According to r²SCAN-D4//ωB97X-D3(BJ), the gas-phase dissociation Ru(allyl)Br(CO) → RuBr(CO) + allyl (remark: not checked against measurements; a ground state's spin is unsure) has a bond dissociation energy at 0 K of 3.35 eV.
According to transition-state theory on HSE06-D3(BJ)//r²SCAN+rVV10, the reaction Mo(MeCp)(CO)2(NO) → Mo(MeCp)(CO)(NO)* + CO (Mo(MeCp)(CO)2(NO) = dicarbonyl(methylcyclopentadienyl)(nitrosyl)molybdenum) at a full inhibitor layer of aniline (bound by aniline + OH* → C6H6N* + H2O; 4.5 per nm²) on amorphous Al2O3 with 7.2 OH per nm² (1.11 nm² cell, gas at 10 Pa) (remark: not checked against measurements; a structure isn't fully relaxed; a surface atom is drawn up, over an unknown barrier; from a constrained structure, not a true saddle; one patch of a glass that a learned potential made; the slab has a lower form; with estimated vibrations) has a log10 of the rate constant of the reaction from the adsorbed state in s⁻¹ (250 °C) of -51.5.
According to DFT-PBEsol, fcc Cu Σ3(111)[1-10] symmetrical tilt grain boundary with Pd solute (area per solute atom of 0.66 nm²) (remark: the same calculation in r2SCAN missed its lab check) has a segregation energy from a substitutional site in bulk Cu (negative if bound) (most stable site) of 0.02 eV.
According to r²SCAN+rVV10, the band of the Si-N stretch of NH bonded to Hf and Si (mixed with the motion of the slab's own bonds; one mode per cell) at the reacting site after the step N-H* + HfCp(NMe2)3 → N-Hf(C5H5)(NMe2)2* + HNMe2 on β-Si3N4(0001) surface terminated with 6.0 NH2 and 6.0 NH per nm² (1.5 nm² per periodic cell) (remark: the product may have lower forms) has a mean length of the stretching bonds of 1.729 Å, a Cartesian force constant between the bond's two atoms (along the bond) of 17.1 eV/Å² and a share of the named motion in the band of 47 %.
According to r²SCAN ΔSCF on r²SCAN+rVV10 geometries, a Si atom (in Cl2Si; bonded to 2 Cl, and to 2 O of the surface) of the adsorbed product of the step O-H* + O-SiCl3* → (O)2SiCl2* + HCl (earlier: SiCl4 binds at O-H and loses Cl as HCl) on SiO2 (amorphous, 4.1 surface OH per nm²) (adsorbed at a surface density of 0.69 × 10¹⁴ per cm²) (remark: its lab check passed, but had no case like this; one small patch, and a learned potential made the glass; the surface is metastable, as it has a lower form; the product may have lower forms) has a core-level Si 2p3/2 binding energy (from the vacuum level of the adsorbate-free surface, calibrated to one measured line) of 109.53 eV, a core-level Si 2p3/2 binding-energy shift (relative to the substrate's own line) of 0.67 eV, an initial-state part of the Si 2p3/2 shift (relative to the substrate's own line) of 0.78 eV and a final-state (screening) part of the Si 2p3/2 shift (relative to the substrate's own line) of -0.11 eV.
At the PBEsol on HSE06 geometries level, Cr on Hf's site in monoclinic HfO2 (space group P21/c) (charge -1, spin 3/2, about C1 symmetry, nucleus: Hf with 7 O at 2.04 to 2.27 Å, 3.29 Å from the atom with the most spin) (remark: hardly checked against measurements for such a metal; the isotropic part lacks core polarization) shows an isotropic ¹⁷⁷Hf hyperfine coupling a of 4.88 MHz and an axial ¹⁷⁷Hf hyperfine coupling b (A∥ = a + 2b) of 0.25 MHz.
At the LAK on r²SCAN geometries level, an O atom (bonded to 1 In and 2 Ga; 3.10 Å from the defect) at interstitial H (charge -1; as H on metal; nearest metals In at 1.7 Å, Ga at 3.1 Å, Ga at 3.5 Å, Zn at 3.7 Å and Ga at 3.7 Å) in low-density a-InGaZnO4 (ρ = 5.24 g/cm³) (remark: such values missed their lab check; a learned potential made the glass; usually not the lowest form at this charge) shows a quadrupole coupling C_Q of ¹⁷O of 6.16 MHz.
According to PBE0-D3(BJ), gaseous Cd(NH2)2 has a dipole moment of 1.48 D, a HOMO energy of -6.75 eV, a calculated HOMO-LUMO gap of 5.84 eV, a zero-point energy of 129.8 kJ/mol, a standard entropy at 298 K of 310 J/(mol K) and a harmonic wavenumber of the strongest infrared band of 538 cm-1.
At the detailed balance with unit sticking on optB88-vdW//rev-vdW-DF2 level, C2H6* on Mo(111) (remark: the same calculation in rev-vdW-DF2 missed its lab check on binding energies) shows a log10 of the desorption rate constant in s⁻¹ (200 °C) of 11.3, a log10 of the desorption rate constant in s⁻¹ (300 °C) of 11.7 and a log10 of the desorption rate constant in s⁻¹ (400 °C) of 12.0.
At the HSE06 ΔSCF on r²SCAN geometries level, an O atom (neighbours Zn at 2.02 Å (which has 4 O), Zn at 2.03 Å (4 O), Zn at 2.08 Å (4 O), In at 2.17 Å (6 O)) in a-In-Zn-O (cation ratio In:Zn = 1:3) (no defects, quench #4) (remark: not checked against measurements; a learned potential made the glass) shows a core-level O 1s binding-energy shift (relative to its element's mean in the defect-free film) of 0.26 eV.
According to DFT (r2SCAN), an O atom (bonded to 3 Ga; 3.08 Å from the defect) at an O vacancy holding one H (charge +1; as H on metal; the missing O was bonded to 3 Ga; nearest metals Ga at 1.8 Å, Ga at 2.0 Å, Ga at 2.3 Å, Ga at 3.3 Å and Zn at 3.4 Å) in a-Ga-Zn-O (cation ratio Ga:Zn = 2:1) (remark: not checked against measurements; a learned potential made the glass; without the cell's charged background, about 0.2 eV higher per unit of positive charge; with the core hole its sign may differ) has an initial-state O 1s binding-energy shift (relative to its element's mean in the defect-free film) of 0.06 eV and an initial-state O 1s binding-energy shift (relative to the same atom without the defect) of 0.16 eV.
According to DFT (r2SCAN), Cu at the In position in cubic In2O3 (In site with 6 O ligands, mean bond length 2.18 Å, net spin moment 2 μB when the charge is 0 and 1 μB when it is -1, metastable geometry at charge -1) (remark: one charge would lose its carrier to a band; the host also self-traps holes; such energies were too low in their lab check) has a vertical emission energy if radiative (hole capture at charge -1) of 0.88 eV.